Calculated properties

PET-MAD-S 1.6+D3(BJ) (machine-learned potential) run on NbO2(1 1 0) in I4_1/a, film thickness 10.3 Å finished: surface formation energy = 1.26 J/m^2
rigid-ion Morse (force field) run on ordered Sn0.5Ge0.5O2(1 0 0) in Cmmm, film thickness 16.3 Å finished: surface formation energy = 2.12 J/m^2